Relaxed structures from a DFT study of Rh(C2H4)2(acac) adsorbed on Rh(111) precovered with 6.4 CH3 per nm²

They can include metastable forms and reference structures, such as a clean host or a free molecule. Learned potentials proposed many of the starting structures, and made any amorphous part.

A slab (C19H45O2Rh101), relaxed in rev-vdW-DF2 with the first 50 atoms held:
167
Lattice="13.4753 0 0 -6.7377 11.67 0 0 0 27.5" pbc="T T F"
Rh 0 1.556 6
Rh 2.695 1.556 6
Rh 5.39 1.556 6
Rh 8.085 1.556 6
Rh 10.78 1.556 6
Rh -1.347 3.89 6
Rh 1.348 3.89 6
Rh 4.043 3.89 6
Rh 6.738 3.89 6
Rh 9.433 3.89 6
Rh -2.695 6.224 6
Rh 0 6.224 6
Rh 2.695 6.224 6
Rh 5.39 6.224 6
Rh 8.085 6.224 6
Rh -4.043 8.558 6
Rh -1.347 8.558 6
Rh 1.348 8.558 6
Rh 4.043 8.558 6
Rh 6.738 8.558 6
Rh -5.39 10.892 6
Rh -2.695 10.892 6
Rh 0 10.892 6
Rh 2.695 10.892 6
Rh 5.39 10.892 6
Rh 1.348 0.778 8.2
Rh 4.043 0.778 8.2
Rh 6.738 0.778 8.2
Rh 9.433 0.778 8.2
Rh 12.128 0.778 8.2
Rh 0 3.112 8.2
Rh 2.695 3.112 8.2
Rh 5.39 3.112 8.2
Rh 8.085 3.112 8.2
Rh 10.78 3.112 8.2
Rh -1.347 5.446 8.2
Rh 1.348 5.446 8.2
Rh 4.043 5.446 8.2
Rh 6.738 5.446 8.2
Rh 9.433 5.446 8.2
Rh -2.695 7.78 8.2
Rh 0 7.78 8.2
Rh 2.695 7.78 8.2
Rh 5.39 7.78 8.2
Rh 8.085 7.78 8.2
Rh -4.043 10.114 8.2
Rh -1.347 10.114 8.2
Rh 1.348 10.114 8.2
Rh 4.043 10.114 8.2
Rh 6.738 10.114 8.2
Rh 4.041 2.33 10.337
Rh 0 9.34 10.343
Rh 5.393 0.008 10.368
Rh 8.094 0.011 10.389
Rh 1.34 2.319 10.371
Rh 6.753 2.336 10.393
Rh 9.431 2.337 10.401
Rh 12.118 2.345 10.376
Rh -0.016 4.669 10.388
Rh 2.694 4.67 10.36
Rh 5.404 4.66 10.369
Rh 8.1 4.655 10.376
Rh 10.771 4.667 10.384
Rh -4.041 7.002 10.358
Rh -1.363 6.996 10.375
Rh 1.35 6.992 10.361
Rh 4.047 6.997 10.367
Rh 6.742 7.009 10.369
Rh -2.694 9.341 10.37
Rh 2.693 9.339 10.375
Rh 5.398 9.335 10.372
Rh 8.081 9.34 10.386
Rh -6.729 11.658 10.365
Rh -4.044 11.659 10.396
Rh 4.034 11.668 10.371
Rh 0.013 1.549 12.533
Rh 10.748 1.53 12.54
Rh 5.374 1.58 12.531
Rh 1.338 3.897 12.495
Rh 4.02 3.881 12.539
Rh 0.002 6.206 12.549
Rh 5.375 6.206 12.506
Rh 8.089 6.248 12.484
Rh 1.344 8.545 12.523
Rh -4.055 8.573 12.507
Rh -1.359 8.558 12.531
Rh 4.033 8.553 12.496
Rh 0.006 10.907 12.496
Rh 5.393 10.879 12.532
Rh 2.695 1.559 12.553
Rh 8.057 1.554 12.642
Rh -1.331 3.906 12.595
Rh 6.757 3.929 12.618
Rh 2.717 6.21 12.641
Rh -2.739 6.254 12.639
Rh -2.659 10.872 12.622
Rh 9.487 3.857 12.708
Rh 6.708 8.542 12.661
Rh 2.675 10.836 12.657
Rh -5.365 10.887 12.677
C 12.082 0.777 14.154
C 3.964 2.421 14.232
C 0.015 7.807 14.168
H -0.483 1.297 14.547
C 6.4 4.706 14.541
H 11.205 1.346 14.563
O -1.784 3.953 14.646
H 5.695 5.561 14.64
C 10.025 5.724 14.61
H 8.931 5.909 14.591
H 0.003 6.756 14.577
H -0.873 8.306 14.623
H 0.914 8.288 14.623
C -2.106 10.757 14.637
H 5.318 11.44 14.631
C 7.665 1.31 14.68
H 3.082 1.883 14.656
H 4.874 1.937 14.653
H 3.912 3.45 14.66
C 10.321 4.256 14.667
C 2.81 6.187 14.719
C 6.281 8.277 14.695
C 2.772 10.376 14.699
H -1.019 10.697 14.822
C -5.281 11.057 14.758
H 7.042 0.429 14.885
H 0.887 3.1 14.884
H 5.261 7.905 14.883
H 3.364 9.471 14.916
H 7.338 5.023 15.013
H -2.57 9.854 15.044
H 1.919 0.335 15.066
H 7.176 2.204 15.081
H 5.967 3.873 15.115
H 3.683 5.631 15.089
H 1.891 5.7 15.078
H 2.858 7.218 15.102
H 6.996 7.551 15.109
H -4.253 8.248 15.127
H 1.756 10.249 15.099
H 8.636 1.164 15.162
H 6.406 9.245 15.195
H -4.693 10.227 15.162
H -6.294 11.015 15.172
H 3.246 11.232 15.201
H -2.506 11.64 15.152
C -2.892 6.634 15.586
C 9.675 3.55 15.847
H 9.927 2.482 15.862
H 8.585 3.655 15.858
C 0.872 3.316 15.966
C -3.722 7.816 15.991
O -1.828 6.449 16.25
Rh -0.657 4.746 16.261
H -0.905 2.131 16.386
H 1.835 3.624 16.383
H -3.112 8.572 16.5
H 8.987 7.461 16.704
C -0.122 2.775 16.793
H 10.08 3.996 16.778
H 0.526 6.955 17.129
H 1.691 5.557 17.422
C 0.659 5.915 17.442
H 0.059 2.65 17.863
C -0.296 5.295 18.265
H -1.18 5.849 18.593
H -0.013 4.457 18.905

A slab (C19H45O2Rh101), relaxed in rev-vdW-DF2 with the first 50 atoms held:
167
Lattice="13.4753 0 0 -6.7377 11.67 0 0 0 27.5" pbc="T T F"
Rh 0 1.556 6
Rh 2.695 1.556 6
Rh 5.39 1.556 6
Rh 8.085 1.556 6
Rh 10.78 1.556 6
Rh -1.347 3.89 6
Rh 1.348 3.89 6
Rh 4.043 3.89 6
Rh 6.738 3.89 6
Rh 9.433 3.89 6
Rh -2.695 6.224 6
Rh 0 6.224 6
Rh 2.695 6.224 6
Rh 5.39 6.224 6
Rh 8.085 6.224 6
Rh -4.043 8.558 6
Rh -1.347 8.558 6
Rh 1.348 8.558 6
Rh 4.043 8.558 6
Rh 6.738 8.558 6
Rh -5.39 10.892 6
Rh -2.695 10.892 6
Rh 0 10.892 6
Rh 2.695 10.892 6
Rh 5.39 10.892 6
Rh 1.348 0.778 8.2
Rh 4.043 0.778 8.2
Rh 6.738 0.778 8.2
Rh 9.433 0.778 8.2
Rh 12.128 0.778 8.2
Rh 0 3.112 8.2
Rh 2.695 3.112 8.2
Rh 5.39 3.112 8.2
Rh 8.085 3.112 8.2
Rh 10.78 3.112 8.2
Rh -1.347 5.446 8.2
Rh 1.348 5.446 8.2
Rh 4.043 5.446 8.2
Rh 6.738 5.446 8.2
Rh 9.433 5.446 8.2
Rh -2.695 7.78 8.2
Rh 0 7.78 8.2
Rh 2.695 7.78 8.2
Rh 5.39 7.78 8.2
Rh 8.085 7.78 8.2
Rh -4.043 10.114 8.2
Rh -1.347 10.114 8.2
Rh 1.348 10.114 8.2
Rh 4.043 10.114 8.2
Rh 6.738 10.114 8.2
Rh 8.094 0.004 10.393
Rh 10.781 0.005 10.374
Rh -1.343 2.329 10.381
Rh 1.347 2.341 10.374
Rh 4.035 2.329 10.37
Rh 6.738 2.332 10.357
Rh 9.445 2.333 10.37
Rh 0.006 4.662 10.362
Rh 2.693 4.67 10.36
Rh 5.392 4.667 10.379
Rh 8.088 4.676 10.368
Rh 10.779 4.667 10.378
Rh -4.033 6.998 10.371
Rh -1.354 6.996 10.365
Rh 1.348 7.009 10.364
Rh 4.047 7.004 10.377
Rh 6.731 6.996 10.373
Rh -5.388 9.341 10.371
Rh -2.699 9.337 10.381
Rh 0.004 9.332 10.36
Rh 2.688 9.333 10.376
Rh 5.394 9.331 10.369
Rh -4.033 11.665 10.371
Rh -1.35 11.661 10.367
Rh 6.733 11.667 10.372
Rh 5.371 1.538 12.522
Rh 0.001 1.569 12.543
Rh -1.34 3.893 12.505
Rh 4.041 3.879 12.511
Rh 9.434 3.894 12.545
Rh 0 6.222 12.499
Rh 2.69 6.229 12.502
Rh 8.083 6.229 12.547
Rh 4.033 8.547 12.543
Rh -4.027 8.553 12.539
Rh -1.344 8.557 12.502
Rh -5.384 10.899 12.549
Rh 0 10.898 12.516
Rh 5.384 10.882 12.547
Rh 8.082 1.544 12.563
Rh 2.714 1.563 12.557
Rh 6.719 3.898 12.55
Rh 5.35 6.207 12.649
Rh 6.741 8.554 12.553
Rh 2.676 10.902 12.568
Rh 10.815 1.578 12.65
Rh 1.357 3.928 12.663
Rh -2.664 6.207 12.658
Rh 1.312 8.537 12.662
Rh -2.667 10.862 12.671
C 1.356 0.787 14.215
C 8.047 3.152 14.189
C 8.061 7.773 14.219
C 4.038 10.094 14.214
H 0.481 1.331 14.646
H 2.264 1.28 14.646
H 7.987 2.118 14.623
H 7.14 3.683 14.59
H 8.026 6.737 14.641
H 3.999 9.065 14.648
H 3.154 10.637 14.637
H 4.943 10.588 14.649
H -5.404 11.423 14.644
C 11.015 1.76 14.718
H 8.927 3.644 14.67
C 1.35 4.147 14.738
C -2.457 6.148 14.734
C 5.114 6.164 14.722
H -4.504 8.251 14.65
H 7.179 8.31 14.653
C 1.149 8.353 14.734
C -2.608 10.594 14.742
H 11.231 2.805 14.994
H 1.349 5.21 15.026
H -1.567 5.568 15.027
H 4.149 5.719 15.011
H 0.229 7.816 15.016
H -1.721 10.014 15.042
H 11.825 1.117 15.094
H 0.443 3.663 15.137
H 2.249 3.659 15.146
H -2.353 7.181 15.107
H 5.169 7.191 15.116
H 2.022 7.796 15.112
H -3.512 10.073 15.091
H 10.067 1.452 15.183
H 5.173 1.693 15.191
H 5.929 5.563 15.153
H 10.122 5.682 15.172
H 1.128 9.364 15.169
H -2.571 11.591 15.204
H 6.6 0.017 15.565
H 5.142 3.457 15.715
H 8.369 0.282 16.011
C 5.189 2.409 16.022
C 7.324 0.281 16.341
H 6.633 6.723 17.091
Rh 6.932 2.183 17.204
C 4.811 2.047 17.322
H 4.471 1.032 17.541
H 11.454 2.297 17.459
O 6.757 4.204 17.464
C 7.03 0.123 17.702
O 8.924 2.227 17.655
C 7.746 4.991 17.695
C 9.601 3.302 17.837
C 9.091 4.612 17.829
H 8.243 7.105 17.795
C 7.371 6.442 17.854
H 4.466 2.814 18.022
H -1.823 4.007 17.972
H 9.81 5.415 17.994
H -0.67 11.39 18.023
C 11.067 3.09 18.112
H 7.843 0.02 18.426
H 6.891 6.58 18.836
H 11.191 2.751 19.153

A slab (C19H45O2Rh101), relaxed in rev-vdW-DF2 with the first 50 atoms held:
167
Lattice="13.4753 0 0 -6.7377 11.67 0 0 0 27.5" pbc="T T F"
Rh 0 1.556 6
Rh 2.695 1.556 6
Rh 5.39 1.556 6
Rh 8.085 1.556 6
Rh 10.78 1.556 6
Rh -1.347 3.89 6
Rh 1.348 3.89 6
Rh 4.043 3.89 6
Rh 6.738 3.89 6
Rh 9.433 3.89 6
Rh -2.695 6.224 6
Rh 0 6.224 6
Rh 2.695 6.224 6
Rh 5.39 6.224 6
Rh 8.085 6.224 6
Rh -4.043 8.558 6
Rh -1.347 8.558 6
Rh 1.348 8.558 6
Rh 4.043 8.558 6
Rh 6.738 8.558 6
Rh -5.39 10.892 6
Rh -2.695 10.892 6
Rh 0 10.892 6
Rh 2.695 10.892 6
Rh 5.39 10.892 6
Rh 1.348 0.778 8.2
Rh 4.043 0.778 8.2
Rh 6.738 0.778 8.2
Rh 9.433 0.778 8.2
Rh 12.128 0.778 8.2
Rh 0 3.112 8.2
Rh 2.695 3.112 8.2
Rh 5.39 3.112 8.2
Rh 8.085 3.112 8.2
Rh 10.78 3.112 8.2
Rh -1.347 5.446 8.2
Rh 1.348 5.446 8.2
Rh 4.043 5.446 8.2
Rh 6.738 5.446 8.2
Rh 9.433 5.446 8.2
Rh -2.695 7.78 8.2
Rh 0 7.78 8.2
Rh 2.695 7.78 8.2
Rh 5.39 7.78 8.2
Rh 8.085 7.78 8.2
Rh -4.043 10.114 8.2
Rh -1.347 10.114 8.2
Rh 1.348 10.114 8.2
Rh 4.043 10.114 8.2
Rh 6.738 10.114 8.2
Rh 10.779 0.003 10.347
Rh 8.092 4.665 10.337
Rh 1.346 7.003 10.35
Rh 5.375 0.009 10.379
Rh 8.083 0.009 10.357
Rh 1.343 2.344 10.351
Rh 4.055 2.334 10.35
Rh 6.743 2.328 10.392
Rh 9.435 2.336 10.382
Rh 12.119 2.344 10.377
Rh -2.69 4.661 10.399
Rh -0.004 4.668 10.401
Rh 2.694 4.668 10.36
Rh 5.397 4.672 10.368
Rh -1.359 6.987 10.357
Rh 4.053 7.008 10.38
Rh 6.733 7.007 10.396
Rh 9.426 7 10.39
Rh -2.705 9.332 10.37
Rh -0.003 9.338 10.356
Rh 2.694 9.33 10.376
Rh 5.381 9.335 10.403
Rh 8.076 9.334 10.41
Rh -6.734 11.669 10.367
Rh -4.043 11.663 10.372
Rh 0.043 1.578 12.481
Rh 2.686 1.554 12.483
Rh 4.041 3.885 12.486
Rh 6.753 3.891 12.537
Rh 9.444 3.876 12.543
Rh -0.001 6.209 12.543
Rh 2.698 6.221 12.487
Rh 8.081 6.206 12.544
Rh -1.381 8.568 12.477
Rh -0.007 10.908 12.504
Rh 2.642 10.865 12.491
Rh 5.387 10.905 12.535
Rh 10.79 1.513 12.581
Rh 5.369 1.58 12.628
Rh -2.696 6.247 12.606
Rh 5.346 6.204 12.635
Rh 1.3 8.526 12.583
Rh -4.066 8.587 12.612
Rh 6.749 8.571 12.611
Rh -5.37 10.901 12.618
Rh -2.677 10.888 12.589
Rh 8.098 1.527 12.651
Rh -1.339 3.87 12.659
Rh 1.38 3.888 12.652
Rh 3.984 8.573 12.655
C 8.038 4.656 14.215
H 6.048 8.537 14.241
C 11.36 0.468 14.338
C 0.56 7.602 14.357
H 5.394 11.292 14.392
H 0.091 6.567 14.455
C 4.855 2.071 14.603
H 8.947 4.146 14.615
H -0.129 10.777 14.634
C 8.35 1.47 14.726
H 4.053 2.818 14.728
C -1.344 3.686 14.738
C 1.757 4.071 14.702
H 7.166 4.126 14.662
H 8.036 5.681 14.654
C 5 5.873 14.677
C -2.842 6.482 14.662
C 3.578 8.963 14.686
H -0.173 8.269 14.837
H 2.692 9.601 14.84
H 10.474 0.079 14.855
H 2.325 0.988 14.92
H 11.836 1.258 14.935
H 2.783 4.388 14.93
H -3.673 7.155 14.895
C 7.031 8.596 14.871
O -2.715 10.497 14.9
H 9.244 2.032 15.028
H 5.173 4.826 14.96
H 3.971 6.141 14.952
H 1.47 7.529 14.969
H 8.457 0.43 15.063
H 4.509 1.133 15.055
H 5.746 2.446 15.123
H -0.624 2.919 15.052
H 11.124 3.413 15.085
H 1.063 4.806 15.127
H -3.021 5.501 15.113
H -1.913 6.91 15.06
Rh -4.751 9.93 15.066
H 7.463 1.911 15.195
H 1.573 3.088 15.159
H -1.051 4.65 15.17
H 5.694 6.515 15.238
H 7.402 7.617 15.178
H 3.402 7.995 15.174
H 4.439 9.448 15.157
H 0.569 0.654 15.358
C 1.619 0.395 15.508
C -0.493 10.792 15.689
C -1.826 10.123 15.781
H 6.156 10.379 15.803
C 6.862 9.554 15.91
H 6.157 0.183 15.959
H 0.259 10.313 16.327
O -4.25 8.471 16.59
C -4.691 11.435 16.683
C -1.995 9.207 16.822
H 7.03 9.227 16.939
H -3.651 11.518 17.005
C -3.116 8.413 17.151
H -1.113 9.052 17.443
H -5.401 11.177 17.469
H -2.766 6.392 17.717
C -2.965 7.356 18.215
H -3.902 7.252 18.777
H -2.134 7.568 18.899

A slab (C19H45O2Rh101), relaxed in rev-vdW-DF2 with the first 50 atoms held:
167
Lattice="13.4753 0 0 -6.7377 11.67 0 0 0 27.5" pbc="T T F"
Rh 0 1.556 6
Rh 2.695 1.556 6
Rh 5.39 1.556 6
Rh 8.085 1.556 6
Rh 10.78 1.556 6
Rh -1.347 3.89 6
Rh 1.348 3.89 6
Rh 4.043 3.89 6
Rh 6.738 3.89 6
Rh 9.433 3.89 6
Rh -2.695 6.224 6
Rh 0 6.224 6
Rh 2.695 6.224 6
Rh 5.39 6.224 6
Rh 8.085 6.224 6
Rh -4.043 8.558 6
Rh -1.347 8.558 6
Rh 1.348 8.558 6
Rh 4.043 8.558 6
Rh 6.738 8.558 6
Rh -5.39 10.892 6
Rh -2.695 10.892 6
Rh 0 10.892 6
Rh 2.695 10.892 6
Rh 5.39 10.892 6
Rh 1.348 0.778 8.2
Rh 4.043 0.778 8.2
Rh 6.738 0.778 8.2
Rh 9.433 0.778 8.2
Rh 12.128 0.778 8.2
Rh 0 3.112 8.2
Rh 2.695 3.112 8.2
Rh 5.39 3.112 8.2
Rh 8.085 3.112 8.2
Rh 10.78 3.112 8.2
Rh -1.347 5.446 8.2
Rh 1.348 5.446 8.2
Rh 4.043 5.446 8.2
Rh 6.738 5.446 8.2
Rh 9.433 5.446 8.2
Rh -2.695 7.78 8.2
Rh 0 7.78 8.2
Rh 2.695 7.78 8.2
Rh 5.39 7.78 8.2
Rh 8.085 7.78 8.2
Rh -4.043 10.114 8.2
Rh -1.347 10.114 8.2
Rh 1.348 10.114 8.2
Rh 4.043 10.114 8.2
Rh 6.738 10.114 8.2
Rh 8.085 0.004 10.346
Rh 0.001 4.677 10.343
Rh 4.053 11.665 10.344
Rh 2.695 0 10.379
Rh 5.383 0.031 10.408
Rh 1.343 2.336 10.382
Rh 4.039 2.338 10.375
Rh 9.435 2.35 10.361
Rh 12.126 2.327 10.374
Rh 6.738 2.365 10.421
Rh -2.69 4.681 10.372
Rh 2.709 4.67 10.37
Rh 5.39 4.671 10.388
Rh 8.085 4.674 10.378
Rh -4.03 7 10.363
Rh -1.342 7.003 10.367
Rh 1.359 7.015 10.376
Rh 4.047 6.997 10.375
Rh 6.732 6.988 10.374
Rh -5.383 9.345 10.371
Rh -2.691 9.344 10.371
Rh 0.008 9.335 10.353
Rh 2.706 9.328 10.388
Rh 5.401 9.322 10.374
Rh -6.734 11.667 10.409
Rh 2.662 1.525 12.505
Rh 10.775 1.553 12.514
Rh -1.362 3.889 12.487
Rh 1.325 3.881 12.526
Rh 8.119 6.225 12.524
Rh 2.736 6.28 12.501
Rh 6.751 8.54 12.528
Rh -4.019 8.571 12.524
Rh -1.318 8.55 12.485
Rh -0.002 10.894 12.496
Rh 2.668 10.894 12.51
Rh 5.411 10.874 12.538
Rh 5.405 1.577 12.611
Rh 8.077 1.556 12.552
Rh 6.798 3.922 12.604
Rh 9.471 3.928 12.581
Rh -2.625 6.248 12.646
Rh 0.041 6.217 12.558
Rh 4.081 8.578 12.618
Rh -2.672 10.872 12.628
Rh -0.036 1.576 12.655
Rh 3.988 3.854 12.669
Rh 5.389 6.169 12.72
Rh 1.346 8.584 12.666
Rh -5.386 10.91 12.682
C 9.389 0.72 14.194
C 8.117 7.761 14.168
C 0.9 5.441 14.334
H 1.113 4.347 14.499
C 4.575 9.515 14.454
H 4.968 10.574 14.511
H 8.479 1.238 14.606
H 10.265 1.255 14.627
C 9.573 3.916 14.635
H 8.108 6.729 14.598
H -4.453 8.271 14.578
H 7.25 8.304 14.605
C -2.173 10.585 14.638
H 2.633 11.375 14.649
C -0.466 1.943 14.671
O 5.279 2.171 14.677
C 4.212 3.028 14.723
C 4.297 4.46 14.681
O 6.697 4.545 14.693
C 5.516 5.286 14.695
H 1.771 6.009 14.706
C -2.309 6.581 14.693
C 1.184 8.708 14.743
H -1.033 2.873 14.849
H -1.086 10.49 14.801
C -5.49 10.861 14.77
H 2.725 1.472 14.913
H -1.647 7.435 14.905
H 8.863 3.141 14.955
H 10.58 3.672 15.003
H 9.248 4.879 15.042
H 0.04 5.654 14.988
H 5.308 8.899 14.986
H 3.628 9.535 15.012
H -2.656 9.678 15.032
H 12.442 1.096 15.087
H 3.418 4.964 15.091
H -1.871 5.669 15.121
H 0.23 8.279 15.082
H 1.241 9.753 15.087
H 7.014 10.462 15.092
H 1.356 0.196 15.184
H 0.493 2.018 15.195
H -3.278 6.759 15.175
H 2.015 8.133 15.18
H -4.684 10.227 15.155
H -2.537 11.478 15.163
C 3.03 2.407 15.414
H 2.176 3.089 15.464
H 4.549 6.977 15.632
C 5.434 6.346 15.787
H 6.325 6.981 15.831
H 6.596 0.24 15.86
Rh 6.734 2.862 16.032
H 3.319 2.147 16.446
C 6.934 0.861 16.693
H 5.324 5.845 16.765
H 9.263 3.389 16.976
H 7.928 0.625 17.079
H 7.538 5.184 17.055
H 4.915 1.361 17.294
C 5.978 1.528 17.48
C 8.308 3.213 17.471
C 7.346 4.224 17.538
H 8.322 2.422 18.224
H 6.599 4.238 18.338
H 6.216 1.843 18.5

A slab (C19H45O2Rh101), relaxed in rev-vdW-DF2 with the first 50 atoms held:
167
Lattice="13.4753 0 0 -6.7377 11.67 0 0 0 27.5" pbc="T T F"
Rh 0 1.556 6
Rh 2.695 1.556 6
Rh 5.39 1.556 6
Rh 8.085 1.556 6
Rh 10.78 1.556 6
Rh -1.347 3.89 6
Rh 1.348 3.89 6
Rh 4.043 3.89 6
Rh 6.738 3.89 6
Rh 9.433 3.89 6
Rh -2.695 6.224 6
Rh 0 6.224 6
Rh 2.695 6.224 6
Rh 5.39 6.224 6
Rh 8.085 6.224 6
Rh -4.043 8.558 6
Rh -1.347 8.558 6
Rh 1.348 8.558 6
Rh 4.043 8.558 6
Rh 6.738 8.558 6
Rh -5.39 10.892 6
Rh -2.695 10.892 6
Rh 0 10.892 6
Rh 2.695 10.892 6
Rh 5.39 10.892 6
Rh 1.348 0.778 8.2
Rh 4.043 0.778 8.2
Rh 6.738 0.778 8.2
Rh 9.433 0.778 8.2
Rh 12.128 0.778 8.2
Rh 0 3.112 8.2
Rh 2.695 3.112 8.2
Rh 5.39 3.112 8.2
Rh 8.085 3.112 8.2
Rh 10.78 3.112 8.2
Rh -1.347 5.446 8.2
Rh 1.348 5.446 8.2
Rh 4.043 5.446 8.2
Rh 6.738 5.446 8.2
Rh 9.433 5.446 8.2
Rh -2.695 7.78 8.2
Rh 0 7.78 8.2
Rh 2.695 7.78 8.2
Rh 5.39 7.78 8.2
Rh 8.085 7.78 8.2
Rh -4.043 10.114 8.2
Rh -1.347 10.114 8.2
Rh 1.348 10.114 8.2
Rh 4.043 10.114 8.2
Rh 6.738 10.114 8.2
Rh 10.784 0.006 10.377
Rh -1.344 2.328 10.381
Rh 1.348 2.34 10.375
Rh 4.037 2.332 10.366
Rh 6.738 2.341 10.373
Rh 9.441 2.336 10.359
Rh -2.695 4.671 10.362
Rh 0.01 4.662 10.362
Rh 2.698 4.669 10.363
Rh 5.395 4.667 10.384
Rh 8.077 4.672 10.386
Rh -4.037 6.996 10.377
Rh -1.355 6.998 10.364
Rh 1.35 7.005 10.361
Rh 4.051 7.001 10.384
Rh 6.732 6.994 10.375
Rh -5.388 9.339 10.373
Rh -2.7 9.337 10.382
Rh 0.003 9.328 10.356
Rh 2.694 9.33 10.374
Rh 5.396 9.332 10.373
Rh -4.035 11.665 10.371
Rh -1.35 11.663 10.368
Rh 1.356 11.666 10.375
Rh 6.734 11.668 10.373
Rh 5.383 1.548 12.516
Rh 8.077 1.54 12.518
Rh -1.336 3.893 12.501
Rh 4.045 3.876 12.513
Rh 9.43 3.896 12.5
Rh 0 6.219 12.496
Rh 2.694 6.226 12.504
Rh 4.039 8.545 12.544
Rh -1.351 8.559 12.501
Rh 0.006 10.894 12.512
Rh -0.011 1.569 12.553
Rh 2.712 1.561 12.555
Rh 10.773 1.601 12.643
Rh 8.087 6.206 12.557
Rh 1.312 8.536 12.629
Rh -4.026 8.557 12.552
Rh 6.741 8.555 12.556
Rh -5.384 10.899 12.55
Rh 2.677 10.904 12.567
Rh 5.378 10.889 12.561
Rh 1.36 3.928 12.664
Rh 6.746 3.862 12.651
Rh -2.663 6.202 12.659
Rh 5.359 6.206 12.66
Rh -2.659 10.877 12.665
C 1.339 0.775 14.196
C 8.089 7.799 14.203
C 4.047 10.138 14.21
H 0.443 1.308 14.61
H 2.231 1.275 14.648
H 8.091 6.766 14.635
H -4.499 8.317 14.645
H 7.185 8.309 14.627
H 4.013 9.108 14.641
H 3.141 10.664 14.618
H -5.433 11.412 14.631
C 10.736 2.04 14.687
C 6.964 3.431 14.685
C 1.389 4.156 14.738
C -2.465 6.084 14.732
C 5.099 6.202 14.734
C 1.081 8.354 14.688
H 4.926 10.643 14.692
C -2.449 10.8 14.742
H 7.403 2.436 14.875
H 9.835 2.612 14.961
H 11.624 2.628 14.974
H 1.394 5.221 15.021
H 4.334 5.461 15.015
H -1.531 5.572 15.017
H 0.199 7.753 14.962
H -1.612 10.144 15.027
H 4.481 0.149 15.114
H 5.96 3.47 15.134
H 2.296 3.671 15.134
H 7.615 4.2 15.132
H 10.155 5.52 15.136
H -2.458 7.107 15.14
H 4.792 7.195 15.096
H 1.987 7.876 15.092
H 0.976 9.369 15.099
H 10.735 1.084 15.231
H 0.492 3.674 15.158
H 6.057 5.927 15.194
H -3.381 10.411 15.181
H 8.152 0.298 16.003
H 12.64 1.115 16.596
H -5.521 9.919 16.819
H 6.875 8.42 16.904
C 8.159 0.132 17.096
H 0.804 0.413 17.078
H 3.303 6.454 17.107
C -0.242 0.585 17.346
C 7.215 9.343 17.383
C 2.565 10.881 17.442
H 0.448 11.382 17.379
O 3.717 11.448 17.496
H 8.304 1.111 17.572
H 1.265 9.202 17.585
C 2.308 9.513 17.624
H 1.714 6.959 17.768
C 3.26 8.491 17.768
O 4.535 8.645 17.805
Rh 5.472 10.457 17.831
C 2.8 7.06 17.877
C 12.844 0.612 18.692
C 7.103 9.485 18.774
H 3.107 6.656 18.854
H 11.933 1.141 18.986
H -5.722 10.179 19.312
H 6.691 8.673 19.378
H 0.098 0.462 19.491
